{"compound": "rock salt-type ZnO:Na,Sc (25% Na, 25% Sc, relative to all cations)", "system": "stress-free, one quasi-random Zn24Na12Sc12O48 cell", "method": "HSE06 on r2SCAN+rVV10 geometries", "remark": "this method missed its lab check", "calculated band gap (counting any defect levels) [eV]": 4.1}
{"compound": "orthorhombic Ni2Si", "space_group": "Pnma", "method": "optB86b-vdW on r2SCAN geometries", "E_f [eV atom⁻¹]": -0.5, "lab value": "formation enthalpy = -33.6 kcal/mol (298 K)"}
{"compound": "intermediate of the gas-phase ligand exchange Ir(acac)(CO)2 + GeH4 → IrH(CO)2 + GeH3OC(CH3)(CHC(CH3)(O))", "system": "singlet, whose only reacting bonds are the old Ir-O and the new Ir-H, off the path; acac: acetylacetonate", "method": "r2SCAN-D4//ωB97X-D3(BJ)", "remark": "not checked against measurements", "ΔH(298 K) relative to separated reactants [kJ mol⁻¹]": -30.4}
{"compound": "HF-adsorbed hydroxylated β-Ga2O3(010) (5.8 HF/nm² on a surface with 5.8 terminal and 5.8 bridging OH/nm²)", "system": "1.37 nm² cell", "method": "r2SCAN+rVV10", "remark": "the starting surface has a lower form", "⟨q_Bader⟩ before modification, lifted surface O bonded to 1 added H [e]": -1.26, "Bader charge after modification (mean), lifted surface O bonded to 1 added H [e]": -1.21}